DFT results

| crystal | space group | system | theory | remark | result |
|---|---|---|---|---|---|
| amorphous In-Zn-O with In:Zn = 2:1 | - | O atom (neighbours Zn at 1.96 Å (which has 4 O), In at 2.16 Å (5 O), In at 2.31 Å (5 O), In at 2.38 Å (6 O); 2.37 Å from the defect) at an O vacancy (charge +2; the missing O was bonded to 4 In; nearest metals In at 2.0 Å, In at 2.1 Å, In at 2.3 Å, In at 2.6 Å and In at 3.4 Å) | r²SCAN | not checked against measurements; a learned potential made the glass; without the cell's charged background, about 0.2 eV higher per unit of positive charge; with the core hole its sign may differ | initial-state oxygen 1s core-electron binding energy minus its mean value in the film without defects 0.19 eV; O 1s binding energy shift in the initial-state approximation, relative to the same atom without the defect 0.66 eV |
| freestanding HfO2 membrane with (010) faces and 6 cation layers, derived from the antipolar orthorhombic Pbca polymorph | - | indexed on a 10.0 × 5.2 × 5.0 Å cell, with 2 H2O taken up on each face per 50 Å² cell | PBEsol on r²SCAN+rVV10 geometries | not checked against measurements | formation energy relative to monoclinic P21/c bulk and gas-phase H2O at 0 K 149.7 meV per cation; relative energy of the parent bulk polymorph, referenced to bulk monoclinic P21/c 42.3 meV per cation |
| CH3CH2CH2CH3 adsorbed on the Si-terminated C54 TiSi2(111) surface | - | - | RPBE//rev-vdW-DF2 | the same calculation in rev-vdW-DF2 missed its lab check | adsorption energy E_ads (negative = bound) 0.19 eV; formation energy relative to CH4(g) and H2(g) 2.58 eV |
| WSSe/MoSe2 heterobilayer with AbA BcB stacking (top layer S-W-Se from the bottom up) | - | sites lettered from the bottom, anions in capitals, strained to a common lattice | HSE06 on r²SCAN+rVV10 geometries | not checked against measurements | calculated electronic band gap 1.49 eV |
| orthorhombic Hf5Rh2In4 intermetallic | Pbam, No. 55 | r2SCAN structure, axes c < a < b | r²SCAN + spin-orbit coupling | - | ballistic conductance per unit area across the (001) plane 0.361 ×10¹⁵ S/m²; ballistic conductance per unit area across the (100) plane 0.117 ×10¹⁵ S/m²; ballistic conductance per unit area across the (010) plane 0.0691 ×10¹⁵ S/m²; ballistic conductance per unit area across the (110) plane 0.111 ×10¹⁵ S/m²; ballistic conductance per unit area across the (101) plane 0.334 ×10¹⁵ S/m²; ballistic conductance per unit area across the (011) plane 0.355 ×10¹⁵ S/m² |
| Lu-doped layered hexagonal Al0.67Sc0.33N (4.17% of cation sites, layers held flat) | - | stress-free, one quasi-random Al30Sc16Lu2N48 cell | r²SCAN+rVV10 | not checked against measurements | E − Ewz 76.7 meV per formula unit |
| gaseous CrH | - | name: chromium monohydride | ωB97M-V//ωB97X-D3(BJ) | - | energy of the optimised cation relative to the vertically ionised molecule -0.04 eV |
| dissociation of adsorbed N2H4 into adsorbed NH2NH and H on Ru(10-15) | - | - | harmonic transition-state theory on optB88-vdW//rev-vdW-DF2 | the same calculation in rev-vdW-DF2 missed its lab check on barriers | log10 of the forward rate constant in s⁻¹ at 200 °C 7.6; log10 of the forward rate constant in s⁻¹ at 300 °C 8.6; log10 of the forward rate constant in s⁻¹ at 400 °C 9.3; lg(k_rev/s⁻¹) at 300 °C, site-normalised, unit coverages 3.5; log₁₀ of the surface reaction probability per collision from the gas phase at 300 °C 0.0 |
| a-InGaZnO4 (cooling rate 3 K/ps) | - | O atom (neighbours Zn at 1.91 Å (which has 4 O), Zn at 1.93 Å (4 O), In at 2.12 Å (5 O); H at 2.28 Å; 2.28 Å from the defect) at interstitial H (charge 0; as H on metal; nearest metals Zn at 1.7 Å, In at 2.4 Å, Ga at 2.5 Å, Ga at 2.6 Å and In at 3.0 Å) | r²SCAN | a learned potential made the glass; this form is never the stable one in HSE06 | contact hyperfine parameter for O-17 -42.0 MHz; smallest-magnitude principal component of the oxygen-17 hyperfine interaction -10.0 MHz; ¹⁷O hyperfine principal value (intermediate in magnitude) -10.0 MHz; ¹⁷O hyperfine principal value (largest in magnitude) -105 MHz |
| polar Pca2₁ HfO2 with cation-site fractions of 12.5% Lu and 12.5% Ta | - | stress-free, one quasi-random Hf24Lu4Ta4O64 cell, lowest unconstrained path found for polarization reversal in 32 formula units | r²SCAN+rVV10 | - | V/N_cation at the transition state 33.02 Å³; calculated electronic band gap (at the transition state) 3.99 eV |
| bcc W(110) / one sheet of graphene / fcc Cu(111) junction | - | listed from the bottom up, matched at 7:9:9 surface cells, strained by up to 2.6%, each crystal's close-packed rows turned from the last one's by 6° then 0°, taking the sheet's zigzag rows | PBEsol + spin-orbit coupling + Landauer transport | the same calculation in r2SCAN missed its lab check on sharp joins of pure metals; an idealized interface | area-specific resistance 4.94 fΩ m²; mean electron reflection probability for incidence from the lower W 79.1 %; mean electron reflection probability for incidence from the upper Cu 85.3 %; conductance per area from the Landauer formula 0.1664 ×10¹⁵ S/m² |
| polar o-phase (Pca21) Hf0.5Zr0.5O2 (001) film with 6 layers of metal ions and vacuum on both sides | - | polar axis c, Hf and Zr in alternate planes, at -1.5% biaxial strain, with 1 × (OH⁻ added on the positive face and H⁺ added on the negative face) per 26 Å² cell | one-shot HSE06 on r²SCAN+rVV10 orbitals and geometries | this method missed its lab check; sensitive to the arrangement of H; the k-mesh can miss a band edge | ionisation potential from the bulk valence band maximum at the positively polarised face 7.54 eV; bulk-referenced ionization potential of the negatively polarized surface 7.98 eV |
| *Al(N(CH3)2)3 + *NiCl2 → *Al(N(CH3)2)3Cl + *NiCl step over the Al–Ni-terminated NiAl (110) facet | - | - | RPBE//rev-vdW-DF2 | this method puts whole depositions too far uphill | ΔE of reaction with adsorbates at infinite separation 0.57 eV |
| gaseous Mo(allyl)⁻ | - | quintet, anion of: (allyl)molybdenum | ωB97X-D3(BJ) | a ground state's spin is unsure | shortest centre–ligand Mo–C bond distance 2.092 angstrom; largest Mo–C separation between centre and ligand 2.168 angstrom |
| H-covered Si(001)-2×1, with its top two layers of Ge | - | reaction H* + H* → H2(g) (recombinative desorption) at the two atoms of one dimer (Ge-H and Ge-H), 2.36 nm² cell | r²SCAN+rVV10 | this method missed its lab check on barriers; a higher saddle may lie on the way; a lower path may exist; other bonds change too; the surface rearranged as it relaxed | Ea 2.26 eV; energy barrier of the reverse surface reaction, from adsorbed products 0.89 eV |
| amorphous Si2N2O with 1.7 NH2, 3.4 OH and 3.4 NH per nm² | - | reaction O-H* + SiH4 → O-SiH3* + H2, 1.18 nm² cell, gas at 10 Pa | transition-state theory on ωB97M-V//r²SCAN+rVV10 | r2SCAN+rVV10 missed its lab check on sticking probabilities; its edge-sharing tetrahedra may be unusually reactive; one patch of a glass that a learned potential made; the slab has a lower form | log10 of the net turnover frequency in s⁻¹ at 150 °C, neglecting competing reactions -12.4; log10 of the net turnover frequency in s⁻¹ at 250 °C, neglecting competing reactions -9.7; log10 of the net turnover frequency in s⁻¹ at 350 °C, neglecting competing reactions -7.9; log10 of the net turnover frequency in s⁻¹ at 450 °C, neglecting competing reactions -6.5 |
| Si(OH)3-SiH3 + HF + H3O⁺ (aqueous Si–Si cleavage, Si cluster model) | - | 3 further explicit waters, etchant at 1 mol/L, its parts already together, associative path | ωB97M-V/C-PCM//B3LYP-D4 | this method missed its lab check; the change with temperature is unreliable | log10 k (Eyring, per bond, k in s⁻¹, 80 °C, 1 M preassociated etchant) -6.4 |
| In-Ga-Zn oxide (amorphous, 3:1:2 metal atomic ratio) | - | O atom (bonded to 1 In and 3 Zn at 1.94 to 2.13 Å), defect-free, quenched sample 4 | LAK on r²SCAN geometries | such values missed their lab check; a learned potential made the glass | oxygen-17 quadrupolar coupling C_Q -1.87 MHz |
| CoCl2(10-14) surface | - | reaction Co* + 2 Cl* + H(Me2amd)(g) → Co vacancy + CoCl(Me2amd)(g) + HCl(g) (Me2amd = N,N'-dimethylacetamidinate) at a top Co atom (originally bonded to 5 Cl), 1.49 nm² cell | rev-vdW-DF2//r²SCAN+rVV10 | r2SCAN+rVV10 missed its lab check on which materials etch; its electronic state is in doubt | total reaction energy per atom removed 2.20 eV |
| gaseous NbBr2⁺ | - | triplet, cation of: niobium dibromide | B2GP-PLYP-D3(BJ)//ωB97X-D3(BJ) | the singlet is spin-contaminated, so the true gap is probably about twice this | ΔE(triplet → singlet) excluding zero-point energy 0.32 eV |
| hexagonal niobium nitride | P-6m2, No. 187 | Al hopping between interstitial positions | PBEsol on r²SCAN geometries | not checked against measurements | Em in the (001) plane 3.02 eV; upper bound on the migration barrier for three-dimensional diffusion 3.96 eV; highest saddle-point energy along the Al diffusion path relative to bulk Al 10.85 eV |
| a single F adatom on Cu(100) | - | - | transition-state theory on RPBE with r²SCAN+rVV10's prefactor | the same calculation in r2SCAN+rVV10 missed its lab check on barriers | hopping rate per path in the easiest direction at 25 °C 6.9e+10 s⁻¹ |
| 4H-silicon carbide | - | H–O complex (H_i–O_C), 4H polytype, charge 0, spin 1/2, on the quasi-cubic site of C, about C1 symmetry, nucleus: Si with 4 C at 1.88 to 1.89 Å, 3.05 Å from the atom with the most spin | r²SCAN on HSE06 geometries | this charge is never the stable one; rough, as it's sensitive to the k-mesh; the isotropic part lacks core polarization | isotropic HFCC of ²⁹Si -33.6 MHz; silicon-29 dipolar hyperfine coupling constant (A∥ − A_iso)/2 -0.72 MHz |
| near-interface Si dangling bond with three Si back-bonds at Al2O3/Si(001) | - | 0.9 Å into the Si from interface 1, the upper (001) face of Si against Al2O3, total charge 0, reaction: Si-H + H2O → Si-OH + H2 | HSE06 | one path at one site in one model; an end point may not be fully relaxed; not checked against measurements | IS energy vs. isolated neutral passivated site + H2O(g) 0.30 eV |